a-InGaZnO4, Ga atom (neighbours O at 1.82, 1.85, 1.86 and 1.93 Å; nearest metal Zn at 2.88 Å; 4.16 Å from the defect) at an O vacancy (charge +1; the missing O was bonded to 2 In and 1 Ga; nearest metals Ga at 1.9 Å, In at 2.1 Å, In at 3.0 Å, Ga at 3.7 Å and Ga at 3.7 Å) by HSE06 on r2SCAN geometries (remark: not checked against measurements; a learned potential made the glass; it may ionize in a larger cell; this method's Ga and In couplings were 30 to 70% too small in two measured radicals; the isotropic part lacks core polarization; this form is never the stable one in HSE06) -> a_iso for ⁶⁹Ga 155 MHz, smallest-magnitude principal value of the ⁶⁹Ga hyperfine tensor 150 MHz, ⁶⁹Ga hyperfine principal value (intermediate in magnitude) 151 MHz, ⁶⁹Ga hyperfine coupling A_zz (largest-magnitude principal value) 165 MHz
a-InGaZnO (In:Ga:Zn = 1:4:1), Ga atom (neighbours O at 1.83, 1.86 and 1.96 Å; H at 2.20 Å; nearest metal Ga at 3.01 Å; 1.87 Å from the defect) with the most spin in its sphere at an O vacancy holding two H (charge +1; as H2; the missing O was bonded to 3 Ga; nearest metals Ga at 1.9 Å, Ga at 2.4 Å, Ga at 2.8 Å, Ga at 3.0 Å and Ga at 3.2 Å) by LAK on r2SCAN geometries (remark: not checked against measurements; a learned potential made the glass; the isotropic part lacks core polarization; this form is never the stable one in HSE06) -> a_iso for ⁶⁹Ga 3621 MHz, smallest-magnitude principal value of the ⁶⁹Ga hyperfine tensor 3534 MHz, ⁶⁹Ga hyperfine principal value (intermediate in magnitude) 3535 MHz, ⁶⁹Ga hyperfine coupling A_zz (largest-magnitude principal value) 3795 MHz
amorphous gallium-zinc oxide (5:1 Ga:Zn), Ga atom (neighbours O at 1.81, 1.84 and 1.86 Å; nearest metal Ga at 2.84 Å; 1.73 Å from the defect) with the most spin in its sphere at an O vacancy (charge +1; the missing O was bonded to 3 Ga; nearest metals Ga at 1.7 Å, Ga at 1.7 Å, Ga at 1.9 Å, Ga at 3.2 Å and Zn at 3.3 Å) by r2SCAN meta-GGA (remark: not checked against measurements; a learned potential made the glass; this method's Ga and In couplings were 30 to 70% too small in two measured radicals; the isotropic part lacks core polarization; this form is never the stable one in HSE06) -> a_iso for ⁶⁹Ga 1690 MHz, smallest-magnitude principal value of the ⁶⁹Ga hyperfine tensor 1627 MHz, ⁶⁹Ga hyperfine principal value (intermediate in magnitude) 1628 MHz, ⁶⁹Ga hyperfine coupling A_zz (largest-magnitude principal value) 1815 MHz
amorphous indium-gallium oxide (1:5 In:Ga), Ga atom (neighbours O at 1.82, 1.89 and 1.91 Å; nearest metal Ga at 2.89 Å; 1.87 Å from the defect) with the most spin in its sphere at an O vacancy (charge +1; the missing O was bonded to 4 Ga; nearest metals Ga at 1.9 Å, Ga at 2.1 Å, Ga at 2.4 Å, Ga at 2.4 Å and Ga at 3.2 Å) by HSE06 on r2SCAN geometries (remark: not checked against measurements; a learned potential made the glass; this method's Ga and In couplings were 30 to 70% too small in two measured radicals; the isotropic part lacks core polarization; this form is never the stable one in HSE06) -> a_iso for ⁶⁹Ga 2535 MHz, smallest-magnitude principal value of the ⁶⁹Ga hyperfine tensor 2460 MHz, ⁶⁹Ga hyperfine principal value (intermediate in magnitude) 2463 MHz, ⁶⁹Ga hyperfine coupling A_zz (largest-magnitude principal value) 2682 MHz
amorphous In-Ga-Zn oxide (In:Ga:Zn = 5:1:3), Ga atom (neighbours O at 1.79, 1.84 and 1.84 Å; nearest metal In at 3.01 Å; 2.13 Å from the defect) with the most spin in its sphere at an O vacancy (charge +1; the missing O was bonded to 2 In, 1 Ga and 1 Zn; nearest metals Ga at 2.1 Å, In at 2.2 Å, In at 2.5 Å, Zn at 2.5 Å and In at 3.5 Å) by LAK on r2SCAN geometries (remark: not checked against measurements; a learned potential made the glass; the structure isn't a minimum in HSE06; it may ionize in a larger cell; the isotropic part lacks core polarization; this form is never the stable one in HSE06) -> a_iso for ⁶⁹Ga 585 MHz, smallest-magnitude principal value of the ⁶⁹Ga hyperfine tensor 547 MHz, ⁶⁹Ga hyperfine principal value (intermediate in magnitude) 550 MHz, ⁶⁹Ga hyperfine coupling A_zz (largest-magnitude principal value) 659 MHz
a-Ga2O3, metal with the most spin at an O vacancy (charge +1) by HSE06 on r2SCAN geometries (remark: not checked against measurements; a learned potential made the glass; this method's Ga and In couplings were 30 to 70% too small in two measured radicals; the isotropic part lacks core polarization; such forms are almost never the stable ones; some sites may ionize in a larger cell; some sites aren't minima in HSE06) -> isotropic ⁶⁹Ga hyperfine coupling (mean over 35 sites where that is Ga) 2752 MHz, isotropic ⁶⁹Ga hyperfine coupling (lowest of 35 sites where that is Ga) 1119 MHz, isotropic ⁶⁹Ga hyperfine coupling (highest of 35 sites where that is Ga) 5423 MHz, scatter (1σ) of the isotropic ⁶⁹Ga hyperfine coupling (over 35 sites where that is Ga) 1053 MHz, isotropic ⁶⁹Ga hyperfine coupling (mean over the 26 sites where it's bonded to 3 O) 3010 MHz, isotropic ⁶⁹Ga hyperfine coupling (mean over the 8 sites where it's bonded to 4 O) 2034 MHz
a-InGaZnO (In:Ga:Zn = 1:2:1), Ga atom (neighbours O at 1.94, 1.96, 2.00, 2.03, 2.07 and 2.12 Å; nearest metal Zn at 2.99 Å; 3.47 Å from the defect) at interstitial H (charge 0; as H on metal; nearest metals Zn at 1.7 Å, Zn at 2.6 Å, Ga at 2.9 Å, Ga at 3.2 Å and Zn at 3.3 Å) by r2SCAN meta-GGA (remark: a learned potential made the glass; the structure isn't a minimum in HSE06; this method's Ga and In couplings were 30 to 70% too small in two measured radicals; the isotropic part lacks core polarization; this form is never the stable one in HSE06) -> a_iso for ⁶⁹Ga -27.0 MHz, smallest-magnitude principal value of the ⁶⁹Ga hyperfine tensor -25.1 MHz, ⁶⁹Ga hyperfine principal value (intermediate in magnitude) -27.8 MHz, ⁶⁹Ga hyperfine coupling A_zz (largest-magnitude principal value) -28.2 MHz
amorphous gallium-zinc oxide (1:1 Ga:Zn), Ga atom (neighbours O at 1.82, 1.83 and 1.88 Å; nearest metal Zn at 2.63 Å; 2.72 Å from the defect) with the most spin in its sphere at an O vacancy holding one H (charge 0; as H on metal; the missing O was bonded to 1 Ga and 2 Zn; nearest metals Zn at 1.5 Å, Zn at 2.1 Å, Ga at 2.7 Å, Ga at 3.0 Å and Ga at 3.4 Å) by HSE06 on r2SCAN geometries (remark: not checked against measurements; a learned potential made the glass; this method's Ga and In couplings were 30 to 70% too small in two measured radicals; the isotropic part lacks core polarization; this form is never the stable one in HSE06) -> a_iso for ⁶⁹Ga 1759 MHz, smallest-magnitude principal value of the ⁶⁹Ga hyperfine tensor 1684 MHz, ⁶⁹Ga hyperfine principal value (intermediate in magnitude) 1686 MHz, ⁶⁹Ga hyperfine coupling A_zz (largest-magnitude principal value) 1908 MHz
amorphous indium-gallium oxide (1:1 In:Ga), Ga atom (neighbours O at 1.83, 1.84 and 1.89 Å; nearest metal Ga at 3.02 Å; 1.77 Å from the defect) with the most spin in its sphere at an O vacancy (charge +1; the missing O was bonded to 3 Ga; nearest metals Ga at 1.8 Å, Ga at 2.5 Å, Ga at 2.7 Å, In at 3.0 Å and Ga at 3.3 Å) by LAK on r2SCAN geometries (remark: not checked against measurements; a learned potential made the glass; it may ionize in a larger cell; the isotropic part lacks core polarization; this form is never the stable one in HSE06) -> a_iso for ⁶⁹Ga 2364 MHz, smallest-magnitude principal value of the ⁶⁹Ga hyperfine tensor 2294 MHz, ⁶⁹Ga hyperfine principal value (intermediate in magnitude) 2295 MHz, ⁶⁹Ga hyperfine coupling A_zz (largest-magnitude principal value) 2502 MHz
a-InGaZnO (In:Ga:Zn = 1:3:6), Ga atom (neighbours O at 1.83, 1.85 and 1.86 Å; nearest metal Zn at 2.88 Å; 1.85 Å from the defect) with the most spin in its sphere at an O vacancy (charge +1; the missing O was bonded to 1 In, 1 Ga and 2 Zn; nearest metals Ga at 1.9 Å, Zn at 2.0 Å, Zn at 2.3 Å, In at 2.8 Å and Ga at 3.5 Å) by r2SCAN meta-GGA (remark: not checked against measurements; a learned potential made the glass; this method's Ga and In couplings were 30 to 70% too small in two measured radicals; the isotropic part lacks core polarization; this form is never the stable one in HSE06) -> a_iso for ⁶⁹Ga 991 MHz, smallest-magnitude principal value of the ⁶⁹Ga hyperfine tensor 936 MHz, ⁶⁹Ga hyperfine principal value (intermediate in magnitude) 940 MHz, ⁶⁹Ga hyperfine coupling A_zz (largest-magnitude principal value) 1097 MHz
a-InGaZnO (In:Ga:Zn = 1:3:2), metal with the most spin at an O vacancy holding one H (charge 0; with one electron trapped on metals) by r2SCAN meta-GGA (remark: not checked against measurements; a learned potential made the glass; this method's Ga and In couplings were 30 to 70% too small in two measured radicals; the isotropic part lacks core polarization; such forms are almost never the stable ones; some sites may ionize in a larger cell) -> isotropic ⁶⁹Ga hyperfine coupling (mean over 14 sites where that is Ga) 2045 MHz, isotropic ⁶⁹Ga hyperfine coupling (lowest of 14 sites where that is Ga) 1061 MHz, isotropic ⁶⁹Ga hyperfine coupling (highest of 14 sites where that is Ga) 3599 MHz, scatter (1σ) of the isotropic ⁶⁹Ga hyperfine coupling (over 14 sites where that is Ga) 704 MHz
amorphous gallium-zinc oxide (1:2 Ga:Zn), Ga atom (neighbours O at 1.81, 1.81 and 1.92 Å; nearest metal Zn at 2.55 Å; 3.02 Å from the defect) with the most spin in its sphere at an O vacancy holding one H (charge 0; as H on metal; the missing O was bonded to 2 Ga and 1 Zn; nearest metals Zn at 1.6 Å, Ga at 1.8 Å, Zn at 3.0 Å, Ga at 3.0 Å and Zn at 3.4 Å) by LAK on r2SCAN geometries (remark: not checked against measurements; a learned potential made the glass; the isotropic part lacks core polarization; this form is never the stable one in HSE06) -> a_iso for ⁶⁹Ga 1093 MHz, smallest-magnitude principal value of the ⁶⁹Ga hyperfine tensor 1017 MHz, ⁶⁹Ga hyperfine principal value (intermediate in magnitude) 1024 MHz, ⁶⁹Ga hyperfine coupling A_zz (largest-magnitude principal value) 1238 MHz
amorphous indium-gallium oxide (2:1 In:Ga), Ga atom (neighbours O at 1.83, 1.84 and 1.86 Å; nearest metal Ga at 3.20 Å; 1.77 Å from the defect) with the most spin in its sphere at an O vacancy (charge +1; the missing O was bonded to 1 In and 2 Ga; nearest metals Ga at 1.8 Å, Ga at 2.1 Å, In at 2.3 Å, In at 3.1 Å and In at 3.5 Å) by LAK on r2SCAN geometries (remark: not checked against measurements; a learned potential made the glass; it may ionize in a larger cell; the isotropic part lacks core polarization; this form is never the stable one in HSE06) -> a_iso for ⁶⁹Ga 1579 MHz, smallest-magnitude principal value of the ⁶⁹Ga hyperfine tensor 1516 MHz, ⁶⁹Ga hyperfine principal value (intermediate in magnitude) 1518 MHz, ⁶⁹Ga hyperfine coupling A_zz (largest-magnitude principal value) 1704 MHz
amorphous indium-gallium oxide (1:2 In:Ga), Ga atom (neighbours O at 1.81, 1.85 and 1.89 Å; nearest metal Ga at 2.86 Å; 1.91 Å from the defect) with the most spin in its sphere at an O vacancy (charge +1; the missing O was bonded to 2 In and 1 Ga; nearest metals Ga at 1.9 Å, In at 2.1 Å, In at 2.7 Å, Ga at 3.5 Å and Ga at 3.5 Å) by r2SCAN meta-GGA (remark: not checked against measurements; a learned potential made the glass; this method's Ga and In couplings were 30 to 70% too small in two measured radicals; the isotropic part lacks core polarization; this form is never the stable one in HSE06) -> a_iso for ⁶⁹Ga 1261 MHz, smallest-magnitude principal value of the ⁶⁹Ga hyperfine tensor 1201 MHz, ⁶⁹Ga hyperfine principal value (intermediate in magnitude) 1202 MHz, ⁶⁹Ga hyperfine coupling A_zz (largest-magnitude principal value) 1381 MHz
a-InGaZnO (In:Ga:Zn = 3:1:2), Ga atom (neighbours O at 1.80, 1.82, 1.85 and 1.89 Å; nearest metal Zn at 2.84 Å; 2.59 Å from the defect) at interstitial H (charge 0; as H on metal; nearest metals Zn at 1.9 Å, In at 2.0 Å, Ga at 2.6 Å, In at 2.9 Å and Zn at 3.0 Å) by r2SCAN meta-GGA (remark: a learned potential made the glass; the structure isn't a minimum in HSE06; this method's Ga and In couplings were 30 to 70% too small in two measured radicals; the isotropic part lacks core polarization; this form is never the stable one in HSE06) -> a_iso for ⁶⁹Ga -27.2 MHz, smallest-magnitude principal value of the ⁶⁹Ga hyperfine tensor -25.7 MHz, ⁶⁹Ga hyperfine principal value (intermediate in magnitude) -27.3 MHz, ⁶⁹Ga hyperfine coupling A_zz (largest-magnitude principal value) -28.5 MHz
amorphous Ga-Zn oxide (Ga:Zn = 2:1), Ga atom (neighbours O at 1.78, 1.81 and 1.83 Å; nearest metal Zn at 3.01 Å; 1.86 Å from the defect) at an O vacancy (charge +1; the missing O was bonded to 3 Ga; nearest metals Ga at 1.6 Å, Ga at 1.9 Å, Ga at 2.2 Å, Zn at 3.4 Å and Ga at 3.5 Å) by r2SCAN meta-GGA (remark: not checked against measurements; a learned potential made the glass; this method's Ga and In couplings were 30 to 70% too small in two measured radicals; the isotropic part lacks core polarization; this form is never the stable one in HSE06) -> a_iso for ⁶⁹Ga 231 MHz, smallest-magnitude principal value of the ⁶⁹Ga hyperfine tensor 202 MHz, ⁶⁹Ga hyperfine principal value (intermediate in magnitude) 203 MHz, ⁶⁹Ga hyperfine coupling A_zz (largest-magnitude principal value) 289 MHz
amorphous In-Ga-Zn oxide (In:Ga:Zn = 1:1:4), Ga atom (neighbours O at 1.79, 1.87, 1.87 and 1.90 Å; nearest metal Ga at 3.03 Å; 4.38 Å from the defect) at an O vacancy (charge +1; the missing O was bonded to 1 In, 1 Ga and 2 Zn; nearest metals Ga at 1.8 Å, Zn at 2.2 Å, In at 2.5 Å, Zn at 2.6 Å and Zn at 3.2 Å) by HSE06 on r2SCAN geometries (remark: not checked against measurements; a learned potential made the glass; this method's Ga and In couplings were 30 to 70% too small in two measured radicals; the isotropic part lacks core polarization; this form is never the stable one in HSE06) -> a_iso for ⁶⁹Ga 105 MHz, smallest-magnitude principal value of the ⁶⁹Ga hyperfine tensor 100 MHz, ⁶⁹Ga hyperfine principal value (intermediate in magnitude) 100 MHz, ⁶⁹Ga hyperfine coupling A_zz (largest-magnitude principal value) 115 MHz
amorphous In-Ga-Zn oxide (In:Ga:Zn = 2:1:2), Ga atom (neighbours O at 1.83, 1.85 and 1.88 Å; nearest metal Zn at 2.83 Å; 1.68 Å from the defect) with the most spin in its sphere at an O vacancy (charge +1; the missing O was bonded to 1 In, 1 Ga and 1 Zn; nearest metals Ga at 1.7 Å, Zn at 2.0 Å, In at 2.1 Å, In at 3.3 Å and Zn at 3.4 Å) by LAK on r2SCAN geometries (remark: not checked against measurements; a learned potential made the glass; the structure isn't a minimum in HSE06; the isotropic part lacks core polarization; this form is never the stable one in HSE06) -> a_iso for ⁶⁹Ga 1168 MHz, smallest-magnitude principal value of the ⁶⁹Ga hyperfine tensor 1110 MHz, ⁶⁹Ga hyperfine principal value (intermediate in magnitude) 1111 MHz, ⁶⁹Ga hyperfine coupling A_zz (largest-magnitude principal value) 1284 MHz
a-InGaZnO (In:Ga:Zn = 5:1:6), metal with the most spin at an O vacancy (charge +1) by r2SCAN meta-GGA (remark: not checked against measurements; a learned potential made the glass; this method's Ga and In couplings were 30 to 70% too small in two measured radicals; the isotropic part lacks core polarization; such forms are almost never the stable ones; most sites may ionize in a larger cell) -> isotropic ⁶⁹Ga hyperfine coupling (mean over 5 sites where that is Ga) 1237 MHz, isotropic ⁶⁹Ga hyperfine coupling (lowest of 5 sites where that is Ga) 574 MHz, isotropic ⁶⁹Ga hyperfine coupling (highest of 5 sites where that is Ga) 2294 MHz, scatter (1σ) of the isotropic ⁶⁹Ga hyperfine coupling (over 5 sites where that is Ga) 684 MHz
a-InGaZnO (In:Ga:Zn = 2:3:1), Ga atom (neighbours O at 1.89, 1.89, 1.93, 2.00 and 2.11 Å; nearest metal Ga at 2.99 Å; 2.66 Å from the defect) at interstitial H (charge 0; as H on metal; nearest metals Zn at 1.8 Å, Ga at 2.6 Å, Ga at 2.7 Å, Ga at 2.9 Å and Zn at 3.1 Å) by LAK on r2SCAN geometries (remark: a learned potential made the glass; the isotropic part lacks core polarization; this form is never the stable one in HSE06) -> a_iso for ⁶⁹Ga -28.2 MHz, smallest-magnitude principal value of the ⁶⁹Ga hyperfine tensor -27.9 MHz, ⁶⁹Ga hyperfine principal value (intermediate in magnitude) -28.1 MHz, ⁶⁹Ga hyperfine coupling A_zz (largest-magnitude principal value) -28.8 MHz